SrPdO3 (P63mc, no. 186) / r²SCAN + SOC / valence spin splitting: 0.00 meV / conduction spin splitting: 0.00 meV
KNbF6 (P42/mcm) / r²SCAN + SOC / valence spin splitting: 0.00 meV / valence spin splitting coefficient α: 0.00 eV Å / conduction spin splitting: 0.00 meV / conduction spin splitting coefficient α: 0.00 eV Å
C2H4NaO6P (P2/c) / r²SCAN + SOC / valence spin splitting: 0.00 meV / valence spin splitting coefficient α: 0.00 eV Å / conduction spin splitting: 0.00 meV / conduction spin splitting coefficient α: 0.00 eV Å
Sr3Pd2O6 (C2/c) / r²SCAN + SOC / valence spin splitting: 0.00 meV / valence spin splitting coefficient α: 0.00 eV Å / conduction spin splitting: 0.00 meV / conduction spin splitting coefficient α: 0.00 eV Å
Ag2S (Cmcm, no. 63) / r²SCAN + SOC / valence spin splitting: 0.00 meV / valence spin splitting coefficient α: 0.00 eV Å / conduction spin splitting: 0.00 meV / conduction spin splitting coefficient α: 0.00 eV Å
TlAcSeS (R3m) / r²SCAN + SOC / valence spin splitting: 0.00 meV / valence spin splitting coefficient α: 0.06 eV Å / conduction spin splitting: 0.00 meV / conduction spin splitting coefficient α: 0.09 eV Å
Tl2RaO2 (R-3m, no. 166) / r²SCAN + SOC / valence spin splitting: 0.00 meV / valence spin splitting coefficient α: 0.00 eV Å / conduction spin splitting: 0.00 meV / conduction spin splitting coefficient α: 0.00 eV Å
RhSbSe (P213, no. 198) / r²SCAN + SOC / valence spin splitting: 72 meV / conduction spin splitting: 17 meV
K3NaTh2O6 (C2/c, no. 15) / r²SCAN + SOC / valence spin splitting: 0.00 meV / valence spin splitting coefficient α: 0.00 eV Å / conduction spin splitting: 0.00 meV / conduction spin splitting coefficient α: 0.00 eV Å
CsBr2F11 (I4/mcm) / r²SCAN + SOC / valence spin splitting: 0.00 meV / valence spin splitting coefficient α: 0.00 eV Å / conduction spin splitting: 0.00 meV / conduction spin splitting coefficient α: 0.00 eV Å
C16H28N2O4 (P-1, no. 2) / r²SCAN + SOC / valence spin splitting: 0.00 meV / valence spin splitting coefficient α: 0.00 eV Å / conduction spin splitting: 0.00 meV / conduction spin splitting coefficient α: 0.00 eV Å
Li4PN3 (Cc) / r²SCAN + SOC / valence spin splitting: 0.00 meV / conduction spin splitting: 0.00 meV